TlCe(CO3)2 (C2/c) by r2SCAN+U => energy above hull 0.0 meV/atom, density 5.25 g/cm³